Computed values

Crystal & Symmetry & Case & Functional & Remark & Result \\
\hline
YSc3In2N6 & Amm2, No. 38 & - & rSCAN & doubtful & hole effective mass (harmonic mean over directions) 0.747 m_0 \\
wolframite indium tantalate & - & biaxially strained by +1% in the (001) plane & DFT (PBEsol) & - & hole effective mass (harmonic mean over directions) 1.990 m_0; ΔE vs. the undeformed cell 1.926 meV per atom; average in-plane stress (tensile positive) 2.781 GPa \\
W2MoSe4Te2 & P3m1, No. 156 & biaxially strained by +0.75% in the (0001) plane & rev-vdW-DF2 & - & hole effective mass (harmonic mean over directions) 0.890 m_0; ΔE vs. the undeformed cell 1.435 meV per atom; average in-plane stress (tensile positive) 1.407 GPa \\
1T-SnSe2 & P-3m1 & +1.5% biaxial strain in the (10-10) plane & r2SCAN+D3(BJ) & - & hole effective mass (harmonic mean over directions) 1.223 m_0; ΔE vs. the undeformed cell 2.450 meV per atom; average in-plane stress (tensile positive) 1.013 GPa \\
double perovskite strontium aluminum niobate & - & biaxially strained by +3% in the (001) plane & DFT (PBEsol) & doubtful & hole effective mass (harmonic mean over directions) 1.190 m_0 \\
Rb2AgTlF6 & C2/m, No. 12 & +2% uniaxial deformation along [100], cell otherwise fixed & DFT (r2SCAN) & doubtful & hole effective mass (harmonic mean over directions) 1.830 m_0 \\
RhC6N6H3 & P-31m, No. 162 & +2.4% biaxial strain in (0001), no Poisson relaxation & GLLB-SC & - & hole effective mass (harmonic mean over directions) 3.706 m_0 \\
HfV2WO10 & P4, No. 75 & - & DFT (r2SCAN) & doubtful & hole effective mass (harmonic mean over directions) 0.590 m_0 \\
C8H6Se2 & P2_1/c, No. 14 & P = 2 GPa & GLLB-SC & - & hole effective mass (harmonic mean over directions) 2.209 m_0 \\
C10H10Br4N2Zn & P2_1/c, No. 14 & cell parameters taken from C10H10Cl4N2Zn & HSE06+D3(BJ) & doubtful & hole effective mass (harmonic mean over directions) 3.669 m_0 \\
TlAu2PO4 & I-42m & - & BLYP & - & hole effective mass (harmonic mean over directions) 1.103 m_0 \\
CdPb4Te2Se3 & Cm & - & DFT (PBEsol) & doubtful: the gap is so narrow that the bands may be inverted & hole effective mass (harmonic mean over directions) 0.353 m_0 \\